In2GaAl3N6 in Cm, #8, -0.8% [010] uniaxial strain; DFT-PBEsol; longest center-to-vertex distance in the In coordination polyhedron: 2.166 Å; mean transverse strain ε_trans: 0.212 %
Sc7InN8 in C2/m, +0.5% biaxial strain in the (010) plane; DFT-PBE; longest center-to-vertex distance in the In coordination polyhedron: 2.351 Å; strain perpendicular to the (010) plane: -0.238 %
Cu3Ni3In2Sb2 in Pmm2, #25, biaxial ε_∥ = -1.2%, (001) plane; DFT-PBEsol; longest center-to-vertex distance in the In coordination polyhedron: 2.899 Å; strain perpendicular to the (001) plane: 1.291 %
Sc2In3AlN6 in Amm2, #38, +1.5% [010] uniaxial strain; DFT-PBEsol; longest center-to-vertex distance in the In coordination polyhedron: 2.445 Å; mean transverse strain ε_trans: -0.418 %